Computed values

## orthorhombic K₂SnF₄ in Fdd2
r2SCAN shifted to the HSE06 gap results
onset of direct absorption at 1 per μm: 4.89 eV
theoretical onset above band gap: 0.48 eV
onset of direct absorption at 10 per μm: 5.02 eV
direct absorption at 589 nm: 0.00 per μm
efficiency of an ideal solar cell 0.5 μm thick by direct absorption: 0.0 %

## monoclinic Cu₂VO₃(PO₄) in Cm
r2SCAN shifted to the HSE06 gap results
onset of direct absorption at 1 per μm: 3.66 eV
theoretical onset above band gap: 0.06 eV
onset of direct absorption at 10 per μm: 3.93 eV
direct absorption at 589 nm: 0.00 per μm
efficiency of an ideal solar cell 0.5 μm thick by direct absorption: 0.7 %

## orthorhombic Mg₆ZnFeO₈ in Cmmm
r2SCAN+U shifted to the HSE06 gap results
onset of direct absorption at 1 per μm: 4.58 eV
theoretical onset above band gap: 1.62 eV
onset of direct absorption at 10 per μm: 5.51 eV
direct absorption at 589 nm: 0.00 per μm
efficiency of an ideal solar cell 0.5 μm thick by direct absorption: 0.1 %

## orthorhombic Pb₂MnWO₆ (lead manganese tungstate) in Pnma
r2SCAN+U shifted to the HSE06 gap results
onset of direct absorption at 1 per μm: 3.21 eV
theoretical onset above band gap: 0.14 eV
onset of direct absorption at 10 per μm: 3.83 eV
direct absorption at 589 nm: 0.00 per μm
efficiency of an ideal solar cell 0.5 μm thick by direct absorption: 2.6 %

## triclinic C₁₅H₁₇NO₂S in P1̄
r2SCAN+rVV10 shifted to the HSE06 gap results
onset of direct absorption at 1 per μm: 4.49 eV
theoretical onset above band gap: 0.01 eV
onset of direct absorption at 10 per μm: 4.51 eV
direct absorption at 589 nm: 0.00 per μm
efficiency of an ideal solar cell 0.5 μm thick by direct absorption: 0.0 %

## tetragonal RbKMnF₄ in I4mm
r2SCAN+U shifted to the HSE06 gap results
onset of direct absorption at 1 per μm: 6.60 eV
theoretical onset above band gap: 1.70 eV
onset of direct absorption at 10 per μm: 7.62 eV
direct absorption at 589 nm: 0.00 per μm
efficiency of an ideal solar cell 0.5 μm thick by direct absorption: 0.0 %

## tetragonal ScSbO₄ in I4₁md
r2SCAN shifted to the HSE06 gap results
onset of direct absorption at 1 per μm: 3.92 eV
theoretical onset above band gap: 0.88 eV
onset of direct absorption at 10 per μm: 5.18 eV
direct absorption at 589 nm: 0.00 per μm
efficiency of an ideal solar cell 0.5 μm thick by direct absorption: 0.7 %

## monoclinic Al(OH)₂I·2H₂O in C2/c
r2SCAN+rVV10 shifted to the HSE06 gap results
onset of direct absorption at 1 per μm: 5.60 eV
theoretical onset above band gap: 0.07 eV
onset of direct absorption at 10 per μm: 6.30 eV
direct absorption at 589 nm: 0.00 per μm
efficiency of an ideal solar cell 0.5 μm thick by direct absorption: 0.0 %

## monoclinic RbNaSO₄ in P2₁/m
r2SCAN shifted to the HSE06 gap results
onset of direct absorption at 1 per μm: 8.77 eV
theoretical onset above band gap: 1.74 eV
onset of direct absorption at 10 per μm: 9.27 eV
direct absorption at 589 nm: 0.00 per μm
efficiency of an ideal solar cell 0.5 μm thick by direct absorption: 0.0 %

## orthorhombic RbGeCl₅ in Imm2
r2SCAN+rVV10 shifted to the HSE06 gap results
onset of direct absorption at 1 per μm: 4.35 eV
theoretical onset above band gap: 0.23 eV
onset of direct absorption at 10 per μm: 4.85 eV
direct absorption at 589 nm: 0.00 per μm
efficiency of an ideal solar cell 0.5 μm thick by direct absorption: 0.0 %

## trigonal NaBiCoF₆ in P3̄1c
r2SCAN+U shifted to the HSE06 gap results
onset of direct absorption at 1 per μm: 5.49 eV
theoretical onset above band gap: 0.54 eV
onset of direct absorption at 10 per μm: 6.20 eV
direct absorption at 589 nm: 0.00 per μm
efficiency of an ideal solar cell 0.5 μm thick by direct absorption: 0.0 %

## tetragonal Mg₂CrF₆ in P4₂/mnm
r2SCAN+U shifted to the HSE06 gap results
onset of direct absorption at 1 per μm: 7.48 eV
theoretical onset above band gap: 3.76 eV
onset of direct absorption at 10 per μm: 9.21 eV
direct absorption at 589 nm: 0.00 per μm
efficiency of an ideal solar cell 0.5 μm thick by direct absorption: 0.1 %

## tetragonal Zn₂GaPN₄ in I4̄
r2SCAN shifted to the HSE06 gap results
onset of direct absorption at 1 per μm: 4.45 eV
theoretical onset above band gap: 0.56 eV
onset of direct absorption at 10 per μm: 5.39 eV
direct absorption at 589 nm: 0.00 per μm
efficiency of an ideal solar cell 0.5 μm thick by direct absorption: 0.0 %

## triclinic C₂₀H₃₂CdN₄O₆S₂ in P1̄
r2SCAN+rVV10 shifted to the HSE06 gap results
onset of direct absorption at 1 per μm: 4.06 eV
theoretical onset above band gap: 0.05 eV
onset of direct absorption at 10 per μm: 4.34 eV
direct absorption at 589 nm: 0.00 per μm
efficiency of an ideal solar cell 0.5 μm thick by direct absorption: 0.0 %

## monoclinic NaBaPS₄ in P2₁/m
r2SCAN+rVV10 shifted to the HSE06 gap results
onset of direct absorption at 1 per μm: 4.01 eV
theoretical onset above band gap: 0.62 eV
onset of direct absorption at 10 per μm: 4.66 eV
direct absorption at 589 nm: 0.00 per μm
efficiency of an ideal solar cell 0.5 μm thick by direct absorption: 0.2 %

## triclinic Ba₆Ti₂Nb₁₀Si₈O₅₁ in P1
r2SCAN shifted to the HSE06 gap results
onset of direct absorption at 1 per μm: 4.60 eV
theoretical onset above band gap: 0.28 eV
onset of direct absorption at 10 per μm: 5.12 eV
direct absorption at 589 nm: 0.00 per μm
efficiency of an ideal solar cell 0.5 μm thick by direct absorption: 0.0 %